Relaxed structures from a DFT study of an O vacancy holding one H in amorphous In-W oxide (In:W = 5:1)

They can include metastable forms and reference structures, such as a clean host or a free molecule. Learned potentials proposed many of the starting structures, and made any amorphous part.

A periodic cell (HIn50O104W10, charge +1), relaxed in r2SCAN:
165
Lattice="13.1703 0 0 0 13.1703 0 0 0 13.1703" pbc="T T T"
O 5.052 2.029 0.016
In 7.389 4.788 0.22
O 7.634 0.151 0.26
In 1.066 3.915 0.293
In 2.645 6.855 0.277
O 2.627 13.072 0.523
O 7.386 10.309 0.556
O 4.597 7.207 0.75
In 6.107 8.637 0.698
In 3.214 10.949 0.658
O 0.758 5.984 0.816
O 11.206 5.921 0.921
O 5.543 4.382 1.032
O 10.238 8.867 0.99
In 10.609 3.762 1.167
In 9.313 6.903 1.223
In 6.23 11.942 1.298
O 7.163 7.023 1.555
O 2.349 2.985 1.685
O 0.375 0.596 1.82
O 12.607 3.616 1.753
O 8.839 4.724 1.848
O 2.182 8.069 1.919
O 4.955 10.162 1.852
O 1.549 10.585 1.858
In 5.452 2.369 1.983
O 10.432 1.868 2.134
O 11.663 10.868 2.231
O 7.436 2.301 2.306
O 4.858 0.177 2.422
In 5.352 6.04 2.422
O 12.701 8.345 2.445
In 2.628 0.924 2.493
O 3.296 5.269 2.52
In 12.637 6.022 2.517
W 11.07 9.263 2.794
In 0.221 11.95 2.902
In 8.836 0.922 3.015
In 12.362 1.939 3.07
O 10.012 7.566 3.068
O 7.359 12.428 3.13
W 1.395 8.937 3.25
O 9.276 10.215 3.15
W 2.42 3.954 3.366
O 3.979 2.51 3.461
In 8.016 3.852 3.638
O 0.906 4.856 3.7
O 1.329 2.272 3.9
O 6.072 4.539 3.869
O 5.183 7.313 4.04
In 5.022 9.375 4
O 2.998 9.499 4.02
O 2.132 12.841 4.077
O 12.518 0.126 4.283
O 0.624 10.397 4.261
O 11.885 5.864 4.449
O 6.91 10.042 4.396
W 8.394 11.107 4.425
O 9.594 12.647 4.367
In 5.583 12.965 4.383
O 1.073 7.685 4.512
O 11.321 9.287 4.55
O 8.555 2.069 4.802
O 11.613 2.824 4.819
In 10.002 6.527 4.828
O 3.054 4.203 5.101
In 4.993 3.311 5.182
O 9.044 4.783 5.161
In 2.511 11.167 5.284
O 4.609 11.343 5.26
In 1.021 0.986 5.566
O 5.779 1.485 5.554
In 12.859 4.332 5.567
In 11.119 12.978 5.819
O 9.129 10.601 5.94
O 7.102 12.246 5.889
In 5.144 6.711 6.016
In 9.932 3.077 6.144
O 9.566 7.846 6.254
O 5.099 8.86 6.367
In 7.613 1.085 6.577
In 1.036 7.691 6.635
In 10.782 9.461 6.642
O 1.155 3.039 6.696
O 1.955 9.648 6.738
O 4.941 4.648 6.797
O 11.729 11.277 6.839
O 1.792 12.444 6.838
O 12.619 0.729 6.94
O 3.13 6.853 6.875
In 5.97 10.724 6.922
O 7.002 6.407 6.991
O 9.728 0.869 7.08
In 2.531 4.744 7.149
O 0.487 5.733 7.067
O 11.536 3.869 7.284
O 8.169 3.028 7.396
In 0.377 10.822 7.614
In 6.858 4.511 7.72
O 12.588 8.757 7.691
In 8.458 7.542 7.942
In 3.616 8.843 7.864
O 3.854 1.448 8.093
In 12.909 2.259 8.202
O 7.36 9.497 8.189
O 6.449 0.598 8.387
O 4.543 10.611 8.595
In 12.041 5.263 8.721
O 9.854 9.294 8.678
O 10.287 6.632 8.765
In 2.424 12.896 8.79
O 8.943 11.919 8.883
In 10.015 0.502 9.105
O 5.891 3.183 9.062
H 5.512 7.269 9.08
W 5.194 1.564 9.246
O 2.632 4.672 9.225
O 2.152 8.212 9.168
O 1.247 1.266 9.378
W 8.335 10.395 9.516
O 1.275 11.184 9.457
O 11.19 2.059 9.613
In 11.556 8.205 9.554
O 13.151 3.648 9.777
O 7.579 6.574 9.763
O 11.621 12.379 9.81
O 13.044 6.592 9.985
In 2.025 6.377 10.228
O 3.985 12.992 10.206
In 1.986 2.967 10.273
O 10.674 4.527 10.28
O 6.854 10.992 10.357
O 4.048 2.424 10.746
In 9.495 6.154 10.737
W 5.867 6.866 10.738
In 1.639 9.48 10.73
In 4.815 11.085 10.714
O 4.088 6.931 10.811
O 12.542 9.746 10.785
O 8.959 0.804 10.954
O 6.171 0.875 10.968
O 9.115 9.76 11.029
W 11.582 3.09 11.182
W 12.139 11.458 11.219
O 5.993 5.195 11.528
O 10.946 7.516 11.477
O 6.285 8.306 11.681
O 3.236 10.16 11.824
O 12.373 1.626 11.947
O 1.379 7.667 11.912
W 7.592 1.218 11.995
O 0.423 12.049 12.042
O 12.672 4.36 12.11
In 3.917 0.67 12.196
O 1.888 2.28 12.277
O 7.622 2.947 12.347
In 4.461 3.884 12.333
O 2.683 4.983 12.266
In 12.549 6.534 12.338
O 10.243 3.142 12.39
O 10.825 11.516 12.408
O 8.593 6.167 12.543
O 4.936 11.966 12.753
In 0.728 0.713 12.989
In 9.272 10.219 13.024

A periodic cell (HIn50O104W10, charge +1), relaxed in HSE06:
165
Lattice="13.1703 0 0 0 13.1703 0 0 0 13.1703" pbc="T T T"
O 4.995 2.051 0.033
O 7.611 0.133 0.228
In 7.405 4.788 0.216
In 1.066 3.919 0.29
In 2.643 6.857 0.262
O 2.625 13.088 0.518
O 7.372 10.294 0.566
In 6.093 8.625 0.718
In 3.216 10.969 0.653
O 0.758 5.986 0.814
O 4.575 7.205 0.794
O 11.211 5.913 0.947
O 5.572 4.383 1.029
O 10.22 8.857 1.015
In 10.613 3.751 1.171
In 9.315 6.884 1.258
In 6.225 11.93 1.298
O 7.16 7.021 1.56
O 2.305 2.984 1.706
O 12.603 3.595 1.737
O 0.366 0.588 1.819
O 8.842 4.701 1.846
O 4.945 10.162 1.837
O 1.553 10.598 1.847
O 2.15 8.085 1.889
In 5.464 2.368 1.977
O 10.428 1.866 2.152
O 11.658 10.856 2.245
O 7.429 2.27 2.338
O 4.869 0.159 2.428
In 5.363 6.029 2.435
In 2.63 0.917 2.495
In 12.644 6.022 2.516
O 12.69 8.351 2.452
O 3.332 5.228 2.585
W 11.068 9.26 2.803
In 0.21 11.955 2.899
In 8.847 0.916 3.038
In 12.36 1.939 3.071
O 9.999 7.573 3.09
O 7.371 12.425 3.129
W 1.403 8.959 3.225
O 9.275 10.225 3.157
O 3.977 2.492 3.433
W 2.41 3.93 3.376
In 8.022 3.839 3.631
O 0.911 4.847 3.687
O 6.082 4.509 3.85
O 1.322 2.253 3.912
In 5.02 9.362 4.005
O 3.003 9.514 3.987
O 5.208 7.306 4.058
O 2.114 12.84 4.065
O 0.631 10.404 4.237
O 12.5 0.125 4.281
O 11.889 5.859 4.436
O 6.896 10.059 4.367
W 8.386 11.101 4.421
O 9.577 12.64 4.397
In 5.596 12.952 4.38
O 1.092 7.711 4.481
O 11.307 9.289 4.549
O 8.575 2.072 4.806
O 11.614 2.834 4.816
In 10.019 6.529 4.835
O 3.031 4.132 5.118
O 9.055 4.787 5.133
In 4.986 3.297 5.151
In 2.513 11.179 5.265
O 4.604 11.347 5.26
O 5.798 1.485 5.522
In 0.997 0.979 5.56
In 12.849 4.334 5.565
In 11.115 12.971 5.83
O 9.109 10.562 5.92
O 7.097 12.235 5.898
In 5.152 6.722 6.035
In 9.933 3.091 6.131
O 9.613 7.81 6.298
O 5.097 8.864 6.37
In 7.617 1.083 6.567
In 1.032 7.695 6.59
O 1.123 3.052 6.696
O 4.96 4.654 6.737
In 10.777 9.466 6.652
O 1.95 9.648 6.71
O 11.74 11.271 6.834
O 1.79 12.447 6.827
O 12.607 0.746 6.932
O 3.129 6.856 6.876
In 5.967 10.722 6.924
O 0.49 5.749 7.025
O 9.718 0.848 7.095
In 2.497 4.754 7.132
O 6.994 6.408 7.052
O 11.524 3.886 7.281
O 8.17 3.027 7.367
In 0.387 10.815 7.604
In 6.844 4.484 7.668
O 12.601 8.762 7.673
In 3.601 8.873 7.841
In 8.473 7.538 7.966
O 3.863 1.447 8.095
In 12.903 2.268 8.195
O 7.384 9.505 8.181
O 6.449 0.644 8.391
O 4.556 10.61 8.585
In 12.026 5.258 8.73
O 9.869 9.3 8.698
O 10.296 6.639 8.794
In 2.418 12.914 8.779
O 5.865 3.206 9.039
O 8.953 11.907 8.95
In 10.013 0.507 9.112
H 5.557 7.255 9.102
W 5.189 1.59 9.245
O 2.588 4.679 9.207
O 2.193 8.248 9.185
O 1.26 1.292 9.348
O 1.306 11.187 9.425
In 11.584 8.2 9.541
W 8.329 10.379 9.529
O 11.186 2.063 9.624
O 13.136 3.642 9.774
O 7.615 6.649 9.825
O 11.603 12.38 9.847
O 13.063 6.598 9.933
In 2.034 6.406 10.187
O 3.98 13.008 10.203
In 1.98 2.975 10.273
O 10.675 4.536 10.295
O 6.84 10.968 10.345
O 4.045 2.441 10.742
In 1.648 9.499 10.727
In 4.808 11.107 10.702
In 9.52 6.177 10.766
O 4.112 6.879 10.784
W 5.886 6.857 10.753
O 12.562 9.763 10.768
O 8.958 0.818 10.952
O 6.172 0.919 10.964
O 9.067 9.717 11.041
W 11.593 3.098 11.178
W 12.111 11.448 11.237
O 6.024 5.184 11.53
O 10.999 7.512 11.473
O 6.241 8.288 11.718
O 3.223 10.2 11.818
O 1.398 7.654 11.886
W 7.596 1.214 11.99
O 12.382 1.656 11.95
O 12.69 4.374 12.094
O 0.369 12.071 12.058
In 3.917 0.679 12.193
O 1.87 2.284 12.267
In 4.474 3.899 12.337
O 2.703 4.974 12.31
In 12.564 6.523 12.348
O 7.635 2.92 12.397
O 10.271 3.156 12.391
O 10.793 11.464 12.408
O 8.63 6.157 12.572
O 4.931 11.981 12.748
In 0.723 0.727 12.998
In 9.244 10.172 13.028

A periodic cell (HIn50O104W10, charge +1), relaxed in r2SCAN:
165
Lattice="13.1703 0 0 0 13.1703 0 0 0 13.1703" pbc="T T T"
O 4.942 2.092 0.065
O 7.619 0.258 0.201
In 1.048 3.899 0.282
In 2.636 6.839 0.35
In 7.695 4.192 0.461
O 2.613 13.04 0.483
O 7.352 10.393 0.552
In 6.102 8.715 0.719
In 3.225 10.933 0.67
O 0.764 5.959 0.847
O 4.584 7.248 0.792
O 5.676 4.449 0.887
O 11.203 5.963 0.93
O 10.311 8.843 1.022
In 10.731 3.812 1.208
In 9.218 6.923 1.208
In 6.244 11.986 1.277
O 2.31 3.003 1.705
O 7.166 7.221 1.719
O 0.419 0.593 1.818
O 12.676 3.617 1.802
O 4.916 10.201 1.884
O 1.576 10.549 1.904
In 5.454 2.478 2.014
O 7.535 2.46 2.025
O 2.194 8.014 2.01
O 10.482 1.883 2.122
O 9.002 4.768 2.054
O 11.743 10.874 2.289
O 4.903 0.226 2.391
In 5.441 6.055 2.365
O 12.739 8.348 2.434
In 2.636 0.929 2.462
O 3.386 5.22 2.545
In 12.641 6.099 2.556
W 11.074 9.278 2.744
In 8.86 0.933 2.915
In 0.288 11.951 2.926
In 12.397 1.923 3.083
O 10.015 7.534 3.052
O 9.309 10.231 3.116
O 7.396 12.509 3.089
W 1.396 8.934 3.294
W 2.404 3.966 3.378
O 3.934 2.468 3.456
In 8.041 3.835 3.698
O 6.034 4.319 3.67
O 0.94 4.936 3.724
O 1.301 2.302 3.942
In 5.039 9.29 4.02
O 5.259 7.216 4.107
O 3.012 9.442 4.088
O 2.185 12.85 4.076
O 12.571 0.126 4.301
O 6.898 10.1 4.272
O 0.663 10.416 4.327
O 9.614 12.658 4.338
O 11.823 5.771 4.431
W 8.412 11.121 4.377
In 5.576 12.928 4.351
O 11.333 9.226 4.521
O 1.002 7.694 4.555
O 8.528 2.045 4.717
O 11.595 2.808 4.825
In 9.947 6.474 4.768
O 3.033 4.169 5.131
In 4.949 3.264 5.158
O 8.923 4.787 5.314
In 2.533 11.152 5.316
O 4.619 11.343 5.297
O 5.8 1.464 5.508
In 1.04 0.983 5.594
In 12.839 4.323 5.584
O 7.121 12.217 5.845
In 11.153 12.95 5.79
O 9.139 10.54 5.869
In 9.935 3.023 6.136
In 5.147 6.725 6.122
O 9.653 7.754 6.27
O 5.09 8.857 6.378
In 7.614 1.005 6.545
In 10.827 9.423 6.559
O 1.129 3.053 6.732
O 5.021 4.635 6.714
In 1.033 7.688 6.657
O 1.981 9.621 6.807
O 1.78 12.443 6.84
O 3.095 6.824 6.887
In 5.964 10.728 6.941
O 11.711 11.267 6.871
O 12.61 0.739 6.97
O 9.765 0.877 7.001
O 0.432 5.739 7.105
In 2.466 4.76 7.161
O 11.503 3.856 7.307
O 6.959 6.399 7.296
O 8.193 2.9 7.407
In 6.898 4.395 7.615
In 0.371 10.796 7.626
O 12.581 8.743 7.72
In 8.515 7.598 7.933
In 3.636 8.812 7.968
O 3.776 1.473 8.069
O 7.429 9.566 8.119
In 12.895 2.275 8.24
O 6.337 0.522 8.305
O 9.845 9.285 8.62
O 4.6 10.594 8.646
O 8.761 12.054 8.584
In 11.934 5.253 8.759
In 2.382 12.881 8.813
O 10.216 6.633 8.894
In 10.061 0.498 9.021
O 5.89 3.115 9.01
W 5.137 1.518 9.199
O 4.961 7.44 9.202
O 2.601 4.701 9.252
O 2.192 8.167 9.329
O 1.222 1.269 9.412
W 8.445 10.534 9.393
O 1.327 11.145 9.42
In 11.512 8.239 9.595
O 11.174 2.067 9.663
O 13.113 3.669 9.834
O 12.927 6.59 10.039
O 7.708 7.099 10.011
O 11.429 12.378 9.985
O 3.969 12.98 10.186
In 1.98 2.967 10.294
O 10.582 4.507 10.331
In 1.843 6.331 10.265
O 7.005 10.846 10.435
W 5.976 7.136 10.589
O 4.055 2.428 10.742
In 4.874 11.043 10.743
O 8.947 0.71 10.826
In 1.554 9.527 10.786
O 12.489 9.731 10.842
O 9.663 10.421 10.784
O 6.128 0.75 10.911
In 9.498 6.16 10.928
W 11.517 3.091 11.241
O 5.533 5.557 11.261
W 11.804 11.359 11.385
O 10.894 7.573 11.564
O 5.713 8.511 11.686
W 7.583 1.163 11.846
O 3.176 10.217 11.834
O 12.326 1.676 12.044
O 7.478 2.935 11.987
O 1.365 7.651 11.959
O 0.147 11.997 12.076
In 3.932 0.671 12.19
O 12.586 4.384 12.163
O 2.692 5.038 12.203
O 1.833 2.269 12.282
In 4.511 3.938 12.29
In 12.517 6.582 12.421
H 8.324 8.321 12.373
O 10.155 3.136 12.47
O 8.496 5.816 12.661
O 4.953 11.977 12.723
In 9.13 9.867 12.809
O 10.707 11.425 12.772
In 0.698 0.635 12.952

A periodic cell (HIn50O104W10, charge +1), relaxed in HSE06:
165
Lattice="13.1703 0 0 0 13.1703 0 0 0 13.1703" pbc="T T T"
O 4.93 2.088 0.059
O 7.588 0.234 0.188
In 1.053 3.897 0.29
In 2.63 6.835 0.325
In 7.67 4.233 0.476
O 2.613 13.053 0.482
O 7.335 10.366 0.557
In 6.088 8.689 0.734
In 3.224 10.947 0.661
O 4.559 7.231 0.828
O 5.665 4.432 0.903
O 0.769 5.958 0.866
O 11.218 5.954 0.971
O 10.297 8.841 1.049
In 10.729 3.801 1.221
In 9.225 6.915 1.233
In 6.235 11.959 1.279
O 2.299 3 1.723
O 7.158 7.188 1.701
O 0.412 0.578 1.821
O 12.673 3.564 1.765
O 2.166 8.066 1.942
O 4.906 10.195 1.859
O 1.572 10.577 1.892
In 5.46 2.436 2
O 8.998 4.744 2.044
O 10.47 1.878 2.146
O 7.521 2.448 2.055
O 11.732 10.866 2.308
O 4.909 0.197 2.401
In 5.433 6.045 2.385
O 12.73 8.36 2.44
In 2.626 0.921 2.473
O 3.399 5.194 2.613
In 12.66 6.122 2.57
W 11.073 9.277 2.755
In 8.856 0.936 2.943
In 0.27 11.954 2.935
In 12.392 1.917 3.085
O 9.998 7.545 3.07
O 9.309 10.246 3.131
O 7.404 12.508 3.092
W 1.418 8.963 3.257
O 3.951 2.459 3.436
W 2.406 3.94 3.392
In 8.041 3.837 3.698
O 6.053 4.343 3.688
O 0.936 4.894 3.706
O 1.312 2.269 3.945
In 5.045 9.291 4.036
O 3.025 9.468 4.042
O 5.27 7.23 4.114
O 2.166 12.84 4.073
O 12.549 0.126 4.303
O 6.888 10.126 4.258
O 0.675 10.412 4.305
O 11.848 5.794 4.43
W 8.409 11.123 4.383
O 9.594 12.66 4.377
In 5.589 12.915 4.356
O 1.05 7.707 4.499
O 11.32 9.222 4.523
O 8.537 2.057 4.724
O 11.598 2.821 4.821
In 9.978 6.491 4.782
In 4.962 3.264 5.136
O 3.024 4.112 5.148
O 8.97 4.792 5.27
In 2.537 11.158 5.307
O 4.616 11.347 5.304
O 5.813 1.465 5.479
In 1.021 0.973 5.589
In 12.831 4.327 5.58
In 11.147 12.955 5.81
O 9.122 10.515 5.86
O 7.116 12.215 5.865
In 9.933 3.036 6.126
In 5.16 6.725 6.121
O 9.695 7.736 6.306
O 5.095 8.855 6.383
In 7.612 1.019 6.539
In 1.04 7.694 6.595
In 10.826 9.433 6.565
O 1.103 3.064 6.728
O 5.051 4.643 6.67
O 1.992 9.613 6.785
O 1.78 12.441 6.835
O 3.106 6.822 6.886
In 5.966 10.719 6.945
O 11.733 11.264 6.851
O 12.605 0.757 6.96
O 9.757 0.882 7.025
O 0.453 5.756 7.042
In 2.434 4.768 7.148
O 11.494 3.874 7.298
O 6.972 6.4 7.3
O 8.178 2.925 7.37
In 6.882 4.402 7.622
In 0.386 10.778 7.613
O 12.595 8.751 7.691
In 8.522 7.599 7.941
In 3.642 8.805 7.962
O 3.787 1.477 8.074
O 7.447 9.565 8.121
In 12.892 2.285 8.229
O 6.345 0.581 8.315
O 9.854 9.292 8.634
O 4.613 10.578 8.644
O 8.762 12.049 8.627
In 11.892 5.248 8.758
In 2.368 12.9 8.806
O 10.203 6.645 8.917
In 10.04 0.519 9.045
O 5.865 3.146 9.013
W 5.132 1.547 9.204
O 2.559 4.712 9.244
O 4.964 7.432 9.234
O 2.221 8.198 9.343
O 1.232 1.298 9.383
W 8.442 10.527 9.407
O 1.335 11.151 9.399
In 11.526 8.236 9.581
O 11.173 2.076 9.669
O 13.101 3.67 9.82
O 12.925 6.605 9.935
O 7.702 7.057 10.021
O 11.385 12.378 10.012
In 1.806 6.357 10.205
O 3.961 12.991 10.178
In 1.969 2.977 10.301
O 10.584 4.513 10.338
O 6.99 10.825 10.422
W 5.98 7.097 10.601
O 4.041 2.437 10.741
In 4.86 11.067 10.727
O 8.93 0.721 10.845
In 1.556 9.54 10.777
O 12.492 9.749 10.824
O 9.64 10.403 10.801
O 6.123 0.794 10.906
In 9.516 6.168 10.945
W 11.548 3.108 11.232
O 5.537 5.521 11.263
W 11.785 11.355 11.389
O 10.951 7.542 11.556
O 5.738 8.438 11.723
O 3.165 10.231 11.829
W 7.57 1.162 11.861
O 1.354 7.615 11.926
O 12.354 1.702 12.022
O 7.52 2.92 12.052
O 12.629 4.408 12.134
O 0.106 12.027 12.07
In 3.925 0.672 12.185
O 1.825 2.266 12.28
In 4.496 3.932 12.309
O 2.7 5.016 12.251
H 8.364 8.301 12.366
O 10.217 3.158 12.469
In 12.524 6.565 12.459
O 8.534 5.815 12.679
O 4.945 11.985 12.709
In 9.117 9.856 12.832
O 10.703 11.396 12.776
In 0.692 0.643 12.966

A periodic cell (HIn50O104W10, charge +1), relaxed in r2SCAN:
165
Lattice="13.1703 0 0 0 13.1703 0 0 0 13.1703" pbc="T T T"
O 5.011 2.031 0.065
In 7.287 4.91 0.142
O 7.654 0.251 0.246
In 1.023 3.881 0.317
In 2.485 6.854 0.315
O 2.669 13.065 0.536
In 6.061 8.757 0.627
O 7.455 10.341 0.568
In 3.21 10.935 0.681
O 0.688 5.951 0.846
O 11.155 5.892 0.871
O 10.255 8.86 0.94
O 5.499 4.431 1.024
In 10.56 3.749 1.13
In 9.293 6.912 1.161
In 6.276 11.963 1.3
O 6.967 7.039 1.457
O 2.38 3.038 1.704
O 0.422 0.615 1.823
O 12.562 3.649 1.786
O 8.767 4.77 1.769
O 4.956 10.124 1.859
O 1.546 10.553 1.868
In 5.489 2.377 2.013
O 2.331 8.05 1.982
O 10.438 1.881 2.135
O 11.707 10.856 2.189
O 7.481 2.286 2.267
O 4.887 0.183 2.437
O 12.747 8.328 2.421
In 2.651 0.948 2.513
O 3.36 5.339 2.532
In 12.584 5.957 2.508
In 5.438 5.948 2.557
W 11.101 9.258 2.746
In 0.262 11.948 2.906
In 8.863 0.887 3.001
O 10.025 7.539 3
In 12.381 1.944 3.071
O 9.32 10.195 3.137
O 7.39 12.422 3.116
W 1.411 8.922 3.26
W 2.48 3.994 3.378
O 4.013 2.537 3.484
In 8.083 3.803 3.604
O 0.953 4.864 3.698
O 1.376 2.291 3.912
O 6.13 4.445 3.878
O 3.013 9.517 4.032
O 5.214 7.273 4.091
In 5.027 9.344 4.082
O 2.158 12.828 4.09
O 12.54 0.125 4.263
O 6.931 10.027 4.311
O 0.649 10.376 4.269
W 8.416 11.077 4.411
O 9.623 12.611 4.355
In 5.607 12.939 4.388
O 11.925 5.847 4.451
O 1.097 7.695 4.539
O 11.357 9.27 4.497
O 8.593 2.034 4.781
O 11.633 2.829 4.814
In 10.035 6.505 4.764
O 3.111 4.238 5.119
O 9.093 4.761 5.104
In 5.031 3.302 5.261
In 2.529 11.146 5.33
O 4.626 11.339 5.287
In 1.066 0.978 5.568
O 5.792 1.457 5.56
In 12.899 4.309 5.582
In 11.144 12.971 5.806
O 9.136 10.551 5.925
O 7.124 12.213 5.879
In 9.947 3.066 6.145
In 5.185 6.712 6.108
O 9.644 7.842 6.169
O 5.1 8.863 6.378
In 7.626 1.076 6.57
In 10.834 9.457 6.602
O 1.203 3.029 6.718
In 1.087 7.689 6.675
O 2.008 9.632 6.8
O 11.776 11.265 6.798
O 12.64 0.741 6.904
O 5.018 4.65 6.857
O 3.147 6.836 6.903
O 1.805 12.425 6.873
O 7.053 6.439 7.031
In 5.928 10.751 6.978
O 9.736 0.839 7.069
O 0.51 5.72 7.074
In 2.563 4.745 7.193
O 8.16 3.021 7.339
O 11.568 3.83 7.288
In 0.402 10.797 7.629
O 12.6 8.735 7.674
In 8.55 7.552 7.847
In 6.931 4.538 7.895
In 3.689 8.744 7.998
O 3.88 1.332 8.09
In 12.953 2.212 8.221
O 7.345 9.49 8.175
O 6.495 0.506 8.396
O 9.847 9.216 8.631
O 4.522 10.595 8.633
In 12.094 5.216 8.72
O 10.273 6.578 8.736
In 2.462 12.83 8.841
O 9.173 11.8 8.98
In 10.013 0.499 9.09
O 5.887 3.069 9.062
W 5.216 1.45 9.249
O 2.069 8.227 9.21
O 2.641 4.683 9.274
O 1.288 1.225 9.399
O 4.851 7.409 9.479
In 11.551 8.151 9.514
W 8.311 10.355 9.51
O 1.169 11.218 9.524
O 11.208 2.04 9.614
O 7.72 5.617 9.617
O 11.757 12.494 9.708
O 0.004 3.598 9.8
O 13.051 6.552 9.998
O 6.896 11.168 10.243
O 4.053 12.902 10.232
In 2.007 2.943 10.285
O 10.745 4.501 10.286
H 6.99 5.58 10.265
In 2.053 6.409 10.302
In 9.51 6.06 10.712
O 12.466 9.749 10.689
O 4.046 2.358 10.762
In 1.554 9.49 10.774
In 4.876 10.904 10.786
O 8.932 0.894 10.898
O 6.182 0.863 11.016
O 8.869 9.5 11.008
W 12.159 11.489 11.092
W 11.588 3.036 11.19
W 5.01 7.179 11.236
O 10.903 7.485 11.438
O 5.671 5.471 11.511
O 5.731 8.871 11.601
O 3.111 10.244 11.849
W 7.605 1.317 11.983
O 12.385 1.589 11.975
O 1.223 7.711 11.98
O 12.639 4.323 12.135
O 10.709 11.499 12.126
O 0.347 11.992 12.122
In 4.001 0.592 12.199
O 1.88 2.296 12.305
O 7.508 3.078 12.252
O 2.618 4.987 12.297
In 12.503 6.508 12.309
O 10.203 3.076 12.365
In 4.366 3.832 12.358
O 8.487 6.299 12.467
O 4.983 11.902 12.787
In 9.291 10.165 12.915
In 0.777 0.672 12.977
O 4.471 7.328 13.159

A periodic cell (HIn50O104W10, charge +1), relaxed in HSE06:
165
Lattice="13.1703 0 0 0 13.1703 0 0 0 13.1703" pbc="T T T"
O 4.957 2.046 0.082
O 7.626 0.238 0.218
In 7.292 4.914 0.16
In 1.035 3.888 0.318
In 2.468 6.88 0.264
O 2.666 13.079 0.537
In 6.031 8.743 0.625
O 7.425 10.323 0.559
In 3.208 10.953 0.676
O 0.693 5.957 0.829
O 11.165 5.882 0.884
O 10.246 8.858 0.938
O 5.518 4.426 1.033
In 10.566 3.738 1.133
In 9.312 6.899 1.167
In 6.263 11.944 1.302
O 6.949 7.036 1.456
O 2.351 3.044 1.734
O 0.413 0.608 1.828
O 12.565 3.641 1.781
O 8.779 4.757 1.77
O 4.939 10.123 1.83
O 1.551 10.555 1.861
In 5.5 2.364 2.009
O 2.293 8.034 1.963
O 10.438 1.884 2.153
O 11.709 10.851 2.181
O 7.478 2.262 2.293
O 4.897 0.163 2.449
O 12.74 8.339 2.419
In 2.653 0.942 2.522
In 12.611 5.928 2.49
O 3.408 5.298 2.619
In 5.462 5.936 2.581
W 11.111 9.26 2.729
In 0.256 11.949 2.907
In 8.874 0.884 3.026
O 10.003 7.563 2.998
In 12.382 1.946 3.078
O 9.319 10.219 3.116
O 7.402 12.424 3.107
W 1.425 8.936 3.242
W 2.495 3.967 3.406
O 4.027 2.521 3.472
In 8.093 3.792 3.598
O 0.979 4.845 3.709
O 1.385 2.262 3.929
O 6.152 4.427 3.874
O 3.026 9.523 3.999
O 5.252 7.264 4.119
In 5.031 9.323 4.112
O 2.143 12.816 4.077
O 0.661 10.38 4.249
O 12.524 0.124 4.263
O 6.917 10.05 4.266
O 11.934 5.83 4.408
W 8.414 11.068 4.391
O 9.607 12.606 4.389
In 5.625 12.923 4.391
O 1.109 7.726 4.521
O 11.347 9.293 4.469
In 10.06 6.504 4.733
O 8.614 2.041 4.785
O 11.638 2.833 4.818
O 9.113 4.771 5.068
O 3.113 4.164 5.158
In 5.054 3.297 5.256
In 2.533 11.15 5.315
O 4.624 11.34 5.293
O 5.817 1.454 5.533
In 1.047 0.963 5.562
In 12.887 4.316 5.578
In 11.142 12.978 5.817
O 9.122 10.489 5.882
O 7.124 12.2 5.888
In 9.943 3.089 6.135
In 5.215 6.711 6.136
O 9.762 7.796 6.192
O 5.109 8.862 6.383
In 7.631 1.08 6.568
In 1.091 7.7 6.648
In 10.86 9.475 6.584
O 1.168 3.055 6.719
O 5.088 4.665 6.819
O 2.017 9.63 6.781
O 11.798 11.273 6.788
O 12.634 0.762 6.899
O 3.154 6.832 6.905
O 1.806 12.426 6.861
O 0.503 5.745 7.039
In 5.925 10.752 6.983
O 9.73 0.832 7.087
O 7.071 6.471 7.104
In 2.517 4.759 7.181
O 8.159 3.032 7.313
O 11.552 3.861 7.281
In 0.42 10.79 7.62
O 12.614 8.75 7.67
In 8.59 7.595 7.814
In 6.951 4.542 7.912
In 3.692 8.746 7.993
O 3.876 1.323 8.092
In 12.951 2.232 8.21
O 7.375 9.518 8.158
O 6.481 0.536 8.396
O 9.863 9.241 8.623
O 4.546 10.571 8.637
In 12.072 5.223 8.721
O 10.239 6.596 8.768
In 2.447 12.856 8.835
O 5.848 3.074 9.036
O 9.157 11.821 9.016
In 10.011 0.516 9.101
W 5.202 1.461 9.246
O 2.089 8.254 9.216
O 2.598 4.694 9.258
O 1.293 1.258 9.374
O 4.847 7.399 9.489
In 11.545 8.157 9.512
W 8.312 10.366 9.511
O 1.203 11.22 9.491
O 11.216 2.045 9.623
O 7.712 5.481 9.69
O 13.165 3.602 9.794
O 11.717 12.482 9.767
O 13.047 6.567 9.948
O 6.889 11.136 10.246
O 4.043 12.91 10.23
In 2 2.954 10.291
O 10.757 4.512 10.292
H 6.979 5.444 10.328
In 2.04 6.431 10.264
In 9.495 6.045 10.716
O 12.466 9.77 10.694
O 4.034 2.368 10.763
In 1.553 9.513 10.761
In 4.863 10.91 10.787
O 8.93 0.912 10.903
O 6.179 0.902 11.008
O 8.884 9.515 10.998
W 12.114 11.482 11.139
W 11.609 3.049 11.184
W 4.988 7.169 11.235
O 10.915 7.458 11.424
O 5.643 5.466 11.521
O 5.677 8.866 11.613
O 3.086 10.277 11.848
O 1.204 7.709 11.942
W 7.603 1.316 11.98
O 12.391 1.618 11.982
O 12.667 4.335 12.12
O 0.307 12.018 12.127
In 3.999 0.598 12.197
O 10.685 11.479 12.183
O 1.857 2.299 12.303
O 7.521 3.056 12.308
O 2.622 4.976 12.321
In 12.498 6.495 12.301
O 10.238 3.107 12.361
In 4.364 3.842 12.37
O 8.504 6.282 12.488
O 4.973 11.917 12.781
In 9.254 10.139 12.924
In 0.769 0.683 12.993
O 4.457 7.317 13.163
